First-principles data

WC run on Al₆ZnCuLa₂ [P4mm] finished: formation energy from the elements = -0.5 eV/atom
r²SCAN+SOC run on CuPd₂Ti [I4/mmm] finished: formation energy from the elements = -0.5 eV/atom
DFT (PBEsol) run on AlB₂P₃ [P3m1] finished: formation energy from the elements = -0.2 eV/atom
DFT (PBEsol) run on Pb₂Ge₃C [Cm] finished: formation energy from the elements = 0.6 eV/atom
DFT (PBEsol) run on CdSrOTe [Cmc2₁] finished: formation energy from the elements = -1.5 eV/atom
DFT (PBEsol) run on Au₄Sr₇Ba [P3m1] finished: formation energy from the elements = -0.5 eV/atom
PET-OMat-S (machine-learned potential) run on InAgMg₂Ba [I4mm] finished: formation energy from the elements = -0.3 eV/atom
DFT-LDA run on LaSi₂ [P6/mmm] finished: formation energy from the elements = -0.7 eV/atom [measured: LaSi2 (I41/amd): formation enthalpy = -44.4 kcal/mol (298 K)]
HSE06 hybrid DFT run on Ga₂Pt₂SrBa [P-3m1] finished: formation energy from the elements = -0.8 eV/atom
WC run on AlGa₂InO₆ [R-3] (remark: doubtful: it includes the strain energy of another functional's geometry) finished: formation energy from the elements = -2.2 eV/atom
r²SCAN+rVV10 run on Pb₅Se₄Te [C2/m] (remark: doubtful: it includes the strain energy of another functional's geometry) finished: formation energy from the elements = -0.6 eV/atom
LAK run on MgNa₂Cl₄ [Cmmm] finished: formation energy from the elements = -2.2 eV/atom
HSE06 hybrid DFT run on V3MoSi2 [Cmmm] finished: formation energy from the elements = -0.4 eV/atom
SOGGA run on AgCuCdGeSeS3 [P1] finished: formation energy from the elements = -0.3 eV/atom
AM05 run on Pt₃Cu₂ [P-3m1] finished: formation energy from the elements = 0.2 eV/atom
MACE-MPA-0 (machine-learned potential) run on Ca₂BaO₃ [Immm] finished: formation energy from the elements = -2.8 eV/atom
HSE06 hybrid DFT run on AuHfSc₂ [P4/mmm] finished: formation energy from the elements = -0.4 eV/atom
PET-OMAD-S (machine-learned potential) run on InIr₂Sc₃ [P4/mmm] finished: formation energy from the elements = -0.8 eV/atom
DFT-LDA run on Ga₂Al₂As₃Bi [R3m] finished: formation energy from the elements = -0.3 eV/atom
r²SCAN+rVV10 run on HgCd₃Te₄ [Pmm2] finished: formation energy from the elements = -0.4 eV/atom
AM05 run on Mo₃AsP₂ [R32] (remark: doubtful: it includes the strain energy of another functional's geometry) finished: formation energy from the elements = -0.5 eV/atom
r2SCAN meta-GGA run on CaInAuAl [Cmc21] finished: formation energy from the elements = -0.6 eV/atom
TM run on In₂AlMg [I-4m2] finished: formation energy from the elements = 0.0 eV/atom
DFT (PBEsol) run on MgSrCs₂I₂Br₄ [I4/mmm] finished: formation energy from the elements = -1.8 eV/atom